YAl3N4 (space group No. 8), Cd(Y), ordered alloy | HSE06 (remark: this charge state isn't settled) | r_min(Cd–N), charge state q = -1 2.14 Å | Cd displacement from the ideal lattice site, charge state -1 0.08 Å
ordered Sc0.125Al0.875N (space group No. 8), Cd(Sc), ordered alloy | DD-RSH-CAM (remark: this charge state isn't settled) | r_min(Cd–N), charge state q = -1 2.15 Å | Cd displacement from the ideal lattice site, charge state -1 0.07 Å